According to r²SCAN+rVV10, a single Ag adatom on Cu(100) under 3% of biaxial tension has a distance to the nearest Cu atom (at its lowest site) of 2.56 Å, a height above the clean surface's outermost atom (at its lowest site) of 1.77 Å, a Bader charge (at its lowest site) of -0.07 e and a magnitude of its Hirshfeld spin moment (at its lowest site) of 0.00 μB.